SnSi7C2 (space group #8), neutral Si monovacancy (V_Si) (site 4 of 7), 30-atom cell
functional: v2-sregTM
remark: doubtful: a missing or small moment may come from starting with too little spin, or none
density of states within about 0.4 eV of the Fermi level: 0.204 states/eV per atom

Rh7Ga (space group #225), Sn atom occupying a Ga lattice site (Sn_Ga), 1 in 4
functional: SOGGA11
density of states within about 0.4 eV of the Fermi level: 1.114 states/eV per atom